First-principles data

According to DFT-LDA, InAl3P2As2 in R3m (remark: doubtful: it includes the strain energy of another functional's geometry) has a formation energy of -0.43 eV per atom.
At the DFT (PBEsol) level, Cs2NaP in P63/mmc shows a mean electron effective mass of 0.16 electron masses.
At the BEEF-vdW level, CsCuSe in P63/mmc (on the lattice of TlCuSe) shows an elastic constant C33 of 82.09 GPa, an elastic constant C44 of 32.63 GPa, a Poisson's ratio (Hill average) of 0.286, a longitudinal speed of sound in a polycrystal of 4.087 km/s, a transverse speed of sound in a polycrystal of 2.238 km/s and an elastic Debye temperature of 252.2 K.
At the HSE06 hybrid DFT level, SbNiF6 in R-3 (at 1.5 GPa) shows a net magnetic moment of 0.13 μB per atom.
At the r2SCAN meta-GGA level, TaTiW4 in C2/m (-1.6% uniaxial strain along [010]) shows a lattice constant a of 10.22 Å, a lattice constant b of 3.128 Å, a lattice constant c of 6.377 Å, a density of 16.52 g/cm³, a mean distance to the nearest neighbour of 2.724 Å and a shortest distance from Ti to its first shell of neighbours of 2.785 Å.
According to r2SCAN meta-GGA, Rb3AlF6 in I4/mmm (on the lattice of Cs3AlF6) has a mean electron effective mass of 0.54 electron masses.
According to r2SCAN meta-GGA, B4N3P in Amm2 has a hole mass (harmonic mean over directions) of 0.289 m_e.
According to r2SCAN meta-GGA, Sr2Mg2ZnHg3Si4 in Cm (on the lattice of Sr2Mg2ZnCu3Si4) has a bulk modulus of 111 GPa.
According to HSE06+D3(BJ), CdI2-type titanium ditelluride (-1% uniaxial strain along [11-20]) has a density of states within about 0.2 eV of the Fermi level of 0.312 states/eV per atom, a mean Fermi velocity of 5.676 10⁵ m/s, an energy relative to the unstrained cell of 0.595 meV/atom and a uniaxial stress, positive in tension of -0.805 GPa.
At the MACE-MPA-0 (machine-learned potential) level, ScIrPdB2 in I-4m2 shows a shear modulus (Hill average) of 77.29 GPa, a Young's modulus (Hill average) of 205.1 GPa, an elastic constant C11 of 277.8 GPa, an elastic constant C12 of 177.0 GPa, an elastic constant C13 of 151.5 GPa and an elastic constant C33 of 264.7 GPa.
According to DFT-LDA, Mo4IrCoSi2 in P-4m2 has a formation energy of -0.10 eV per atom.
At the evGW0@r2SCAN level, Sr2Al2O5 in Immm shows a calculated smallest direct gap of 4.908 eV.